K3SiTe3 (#12) was studied in r2SCAN+rVV10, where its upper limit of the phonon spectrum equals 448 cm-1, its mean phonon frequency equals 125 cm-1, its Debye temperature from the mean phonon frequency equals 240 K, its width of the largest phonon bandgap equals 94 cm-1, its ZPE equals 23.3 meV/atom and its gravimetric heat capacity at constant volume (298 K) equals 0.316 J/(g K).

Within r²SCAN, SrYAgSeS2 (#63) is found to have a Frohlich constant for electrons of 2.52, an electron polaron binding energy Ep of 68 meV, an e⁻ polaron eff. mass of 1.5 m_0, a hole Fröhlich coupling constant of 2.49, a h⁺ polaron binding energy of 68 meV and a hole-polaron mass m_pol of 1.5 m_0.

Within r2SCAN+rVV10, AlGeTe (#166) is found to have a vibrational free energy F_vib at T = 50 K of 34 meV/atom, a vibrational free energy F_vib at T = 100 K of 30 meV/atom, a vibrational free energy F_vib at T = 200 K of 9 meV/atom, a vibrational free energy F_vib at T = 298 K of -21 meV/atom, a vibrational free energy F_vib at T = 600 K of -156 meV/atom and a vibrational free energy F_vib at T = 1000 K of -394 meV/atom.

Within r2SCAN+rVV10, strontium phosphide (SrP) (#189) is found to have an upper limit of the phonon spectrum of 432 cm-1, a mean phonon frequency of 174 cm-1, a Debye temperature from the mean phonon frequency of 333 K, a width of the largest phonon bandgap of 92 cm-1, a ZPE of 32.3 meV/atom and a gravimetric heat capacity at constant volume (298 K) of 0.393 J/(g K).

Within r2SCAN with spin–orbit coupling, free carriers (electrons) in wurtz-stannite Li2CdGeO4 is found to have a thermopower S with 1e+18 carriers/cm³ at 600 K of -456 μV/K, a thermopower S with 1e+19 carriers/cm³ at 600 K of -262 μV/K and a thermopower S with 1e+20 carriers/cm³ at 600 K of -99 μV/K.

Within r²SCAN, BaCu(TeO3)2 (#15) (at a temperature of 300 K) is found to have a phonon frequency at 50% of cumulative κ_lat (grain size 100 nm) of 46 cm-1 and a phonon frequency at 90% of cumulative κ_lat (grain size 100 nm) of 225 cm-1.

Within r²SCAN, Nd2HgO4 (C2/m) (at 600 K) is found to have a κL of 2.9 W/(m K), a lattice contribution to thermal conductivity in the isotopically pure limit of 2.9 W/(m K), a lattice thermal conductivity at a grain size of 100 nm of 2.1 W/(m K), a lattice heat diffusivity of 1.2 mm²/s, a CV per unit volume of 2.36 MJ/(m³ K) and an anharmonic linewidth/frequency (heat-capacity-weighted, %) of 4.9.

thallium copper selenide (TlCu3Se2) (#12) was studied in HSE06 with spin–orbit coupling, where its undoped electrical conductivity over relaxation time along the best-conducting direction at 300 K equals 2.9e-05 ×10¹⁸ per Ω m s, its undoped electrical conductivity over relaxation time along the best-conducting direction at 600 K equals 0.035 ×10¹⁸ per Ω m s, its undoped electrical conductivity over relaxation time along the best-conducting direction at 900 K equals 0.47 ×10¹⁸ per Ω m s, its second-largest principal value of intrinsic σ/τ at 300 K equals 1.4e-05 ×10¹⁸ per Ω m s, its second-largest principal value of intrinsic σ/τ at 600 K equals 0.018 ×10¹⁸ per Ω m s and its second-largest principal value of intrinsic σ/τ at 900 K equals 0.24 ×10¹⁸ per Ω m s.

Within r2SCAN with spin–orbit coupling, p-type carriers in silver copper sulfide (Ag3CuS2) (#88) (remark: The undoped crystal's own electrons and holes change the coefficient by 10 μV/K or more up to 10¹⁸ per cm³ at 900 K, and the second set's often at heavier doping and lower temperature too. Those values hang on the gap, and on giving electrons and holes the same relaxation time. r2SCAN usually makes a gap too narrow. HSE06 gives these bands a gap of 1.94 eV) is found to have a thermopower S with 1e+18 carriers/cm³ at 900 K of 748 μV/K, a thermopower S with 1e+19 carriers/cm³ at 900 K of 602 μV/K, a thermopower S with 1e+20 carriers/cm³ at 900 K of 404 μV/K and a thermopower S with 1e+21 carriers/cm³ at 900 K of 208 μV/K.

Within HSE06 with spin–orbit coupling, free carriers (electrons) in BaGe2As2 (#105) is found to have a thermopower S with 1e+18 carriers/cm³ at 600 K of -568 μV/K, a thermopower S with 1e+19 carriers/cm³ at 600 K of -373 μV/K, a thermopower S with 1e+20 carriers/cm³ at 600 K of -191 μV/K and a thermopower S with 1e+21 carriers/cm³ at 600 K of -57 μV/K.

Within r2SCAN with spin–orbit coupling, free carriers (electrons) in α'-Sr2SiO4 (#62) is found to have a maximum S²σ/τ at 300 K of 2.8 ×10¹⁰ W/(m K² s), a maximum S²σ/τ at 600 K of 7.6 ×10¹⁰ W/(m K² s) and a maximum S²σ/τ at 900 K of 14 ×10¹⁰ W/(m K² s).

Within r2SCAN+U, barium calcium iron fluoride (BaCaFeF7) (#13) (at a temperature of 300 K) is found to have a cutoff frequency for 50% of the phonon heat transport of 45 cm-1 and a cutoff frequency for 90% of the phonon heat transport of 268 cm-1.

Cd2As3I (#15) (at a temperature of 600 K) was studied in r2SCAN+rVV10, where its κL equals 0.78 W/(m K), its lattice contribution to thermal conductivity in the isotopically pure limit equals 0.78 W/(m K), its lattice thermal conductivity at a grain size of 100 nm equals 0.61 W/(m K), its lattice heat diffusivity equals 0.51 mm²/s, its CV per unit volume equals 1.54 MJ/(m³ K) and its anharmonic linewidth/frequency (heat-capacity-weighted, %) equals 5.6.

Within HSE06, CaSi6N8 (#44) is found to have an electronic dielectric constant of 4.14, an index of refraction of 2.04, an optical anisotropy Δn of 0.047, a normal-incidence reflectivity from ε∞ of 0.116 and a clamped-ion polarisability of 21.4 Å³ per formula unit.

AsS2 (#2) was studied in r2SCAN+rVV10 and r2SCAN, where its frequency of the most intense IR-active phonon equals 228 cm-1, its IIR of the strongest band equals 410 km/mol, its total integrated IR intensity equals 1188 km/mol and its highest longitudinal-optic (LO) polar mode frequency equals 398 cm-1.

P-type carriers in Cs5Nb2S4Cl9 (#71) was studied in r2SCAN with spin–orbit coupling, where its maximum S²σ/τ at 300 K equals 8.1 ×10¹⁰ W/(m K² s), its maximum S²σ/τ at 600 K equals 9.7 ×10¹⁰ W/(m K² s) and its maximum S²σ/τ at 900 K equals 9.5 ×10¹⁰ W/(m K² s).